With DFT (LDA), we obtain for rock-salt tin telluride a calculated HOMO-LUMO energy gap ΔEHL of 0.022 eV.

With DFT-r2SCAN, we obtain for BaCoO2 (space group P3121) (remark: doubtful) a calculated HOMO-LUMO energy gap ΔEHL of 0.160 eV.

Calculations on Cl replacing Se (ClSe) (site 2 of 5) in AlGa7Se5Te3 (space group P3m1, no. 156) (1 out of 15) with r²SCAN+D3(BJ) yield a calculated HOMO-LUMO energy gap ΔEHL of 0.000 eV.

With SCAN+rVV10, we obtain for In6Ga4Al2GeSb11 (space group Fmm2) a calculated HOMO-LUMO energy gap ΔEHL of 0.000 eV.

With DFT-HSE06, we obtain for a neutral F interstitial (F_i) in F6NiRh (space group R-3, no. 148) (periodic cell with 32 atoms) a calculated HOMO-LUMO energy gap ΔEHL of 1.898 eV, a total spin moment ms of the cell of 11 μ_B and a maximum local spin moment of 1.788 μ_B.

With GAM, we obtain for In4NP2As (space group Pm) a calculated HOMO-LUMO energy gap ΔEHL of 0.000 eV.

Calculations on Si replacing As (SiAs) (site 2 of 4) in Al3As4B3Sb2 (space group P3m1, no. 156) (1 out of 12) with DFT-HSE06 yield a calculated HOMO-LUMO energy gap ΔEHL of 0.000 eV.

With optB88-vdW, we obtain for In replacing Pt (InPt) (site 3 of 3) in Pt3SSe7Ti (space group Cm, no. 8) (1 out of 6) a calculated HOMO-LUMO energy gap ΔEHL of 0.000 eV.

With DFT-r2SCAN, we obtain for Sc5Ir4Ga (space group P4/mmm) a calculated HOMO-LUMO energy gap ΔEHL of 0.000 eV.

With DFT-HSE06, we obtain for Al3Ga3Nb2 (space group P-4m2, no. 115) a calculated HOMO-LUMO energy gap ΔEHL of 0.000 eV.

Calculations on Mg replacing Mn (MgMn) in CsMnTe2 (space group P-1, no. 2) (1 out of 8) with r²SCAN+rVV10 (remark: doubtful: the moment doesn't fit the electron count, so bands are partly filled on this k-mesh) yield a calculated HOMO-LUMO energy gap ΔEHL of 0.000 eV.

With DFT (LDA), we obtain for Sn2Ge3SSe4 (space group Cm) a calculated HOMO-LUMO energy gap ΔEHL of 0.179 eV and a calculated max. energy gap near EF of 0.210 eV.

With HISS, we obtain for Bi replacing Ge (BiGe) (site 2 of 2) in Ge3O8Sn (space group C2, no. 5) (1 out of 6) a calculated HOMO-LUMO energy gap ΔEHL of 2.282 eV, a total spin moment ms of the cell of 1 μ_B and a maximum local spin moment of 0.298 μ_B.

With DFT-PBEsol, we obtain for Ca replacing Sb (CaSb) (6-fold site) in Sb4Te3 (space group R-3m, no. 166) (1 out of 16) a calculated HOMO-LUMO energy gap ΔEHL of 0.000 eV.

Calculations on In3N2P (space group P1, no. 1) with DFT-HSE06 yield a calculated HOMO-LUMO energy gap ΔEHL of 0.028 eV.

With DFT-PBEsol, we obtain for Si substituting for N (next to 4 In and 2 Sc) in YSc2In3N6 (space group Pmmm) (1 in 24) a calculated HOMO-LUMO energy gap ΔEHL of 0.000 eV.